Calculated properties

We ran PBE0@PBE on a two-dimensional (2D) nanosheet of ordered Sn₀.₅Ge₀.₅S₂ (P2/m) (2 layers) and found that its computed band gap Eg is 2.34 eV.
When B substituting for C (site 1 of 2) in SiCO4 (P1) (1 in 4) is calculated with PBE, the M_tot per cell is 1 μ_B and the largest on-site spin moment is 0.270 μ_B.
When NbS₂Cl₂ (C2/m) is calculated with r2SCAN, the computed minimum vertical band gap is 1.576 eV.
When Ti substituting for Nb (site 2 of 2) in LaYNb2O8 (C2) (1 in 4) is calculated with vdW-DF-cx, the computed largest energy gap near the Fermi level is 3.461 eV and the computed occupied-unoccupied gap is 0.000 eV.
We ran PBEsol on SrAu₅ intermetallic (P6/mmm) and found that its average DOS within approximately ±0.4 eV of the Fermi level is 0.344 states/eV per atom.
When a sheet of 1T-TiSe2 (P-3m1) (3 layers) is calculated with r2SCAN+D3(BJ), the cleavage energy Ecl is 0.43 J m-2.
When In substituting for Sn (next to 14 Li) in Li7Sn2 (Cmmm) (1 in 8) is calculated with PBE+rVV10L, the average DOS within approximately ±0.4 eV of the Fermi level is 0.211 states/eV per atom.
We ran LDA on the (100) surface of Ni2GeSi (Pmn21) (10.1 Å film) and found that its work function is 4.75 eV.
We ran PBEsol on TaNbCN (R3m) and found that its average DOS within approximately ±0.2 eV of the Fermi level is 0.298 states/eV per atom and its average electron speed at the Fermi level is 7.869 10⁵ m/s.
We ran SCAN on a neutral Li-on-Ga antisite defect (LiGa) in Li₃Ga₂ intermetallic (R3̄m) (35-atom cell, Ga-rich) (remark: doubtful: it includes the strain energy of another functional's geometry) and found that its defect formation energy is 1.46 eV.
When a (100)-oriented surface of ordered Zr₀.₆Ti₀.₄N (C2/m) (7.1 Å film) is calculated with PBEsol, the work function is 2.88 eV.
We ran PBEsol on InAlO3 (P63/mmc) and found that its a is 3.256 Å and its length of lattice vector c is 11.91 Å.
When a two-dimensional (2D) nanosheet of ordered InSe₀.₅S₀.₅ (R3m) (4 layers) is calculated with PBE0@PBE (remark: doubtful), the EA is 4.09 eV.
When a (110)-oriented surface of Mn₂CoPd intermetallic (P4/mmm) (6.2 Å film) is calculated with r2SCAN, the work function is 4.45 eV.
We ran PBEsol on NaLaZr₂O₆ (sodium lanthanum zirconium oxide) (Imm2) and found that its a is 5.782 Å, its unit-cell parameter b is 8.056 Å, its length of lattice vector c is 5.729 Å, its ρ is 5.480 g/cm³, its mean NN distance is 2.139 Å and its average distance d_avg from Zr to the 6 nearest atoms is 2.090 Å.
We ran HSE06 on a two-dimensional (2D) nanosheet of ordered SnS₀.₅Se₁.₅ (Pm) (3 layers) (remark: doubtful) and found that its EA is 5.30 eV.
When ordered Mg₀.₆Cd₀.₄O (Immm) is calculated with PBE, the computed minimum vertical band gap is 1.936 eV.
We ran r2SCAN on the neutral W vacancy (VW) in WMoCSi (P3m1) (36-atom cell) and found that its average outward relaxation of the first-neighbor shell around the defect is 0.098 Å and its maximum atomic displacement in the host lattice is 0.184 Å.
When the neutral Te vacancy (VTe) in a sheet of GeCrTe₃ (30-atom cell) is calculated with PBEsol (remark: doubtful), the ionization potential is 5.06 eV.
We ran bond-order (force field) on ordered Zn₀.₇₅Cd₀.₂₅Te (P4̄3m) and found that its mixing energy relative to ZnTe and CdTe in the R3m structure is 3.573 meV/atom.
When a W-on-Mo substitution (WMo) in 2H-molybdenum(IV) selenide (1 in 8) is calculated with TPSS (remark: doubtful: it includes the strain energy of another functional's geometry), the energy of substitution is 0.38 eV.
When a (001)-oriented surface of BaLa₂HfO₆ (barium lanthanum hafnium oxide) (P2₁/c) (8.7 Å film) is calculated with PBEsol, the ionization potential is 4.01 eV.
When TiNbVTaO₈ (Pm) is calculated with r2SCAN, the ΔHf is -3.02 eV/atom.
We ran PBEsol on a (001)-oriented surface of Ge (germanium) (7.1 Å film, hydrogen-capped) and found that its ionization potential is 4.93 eV.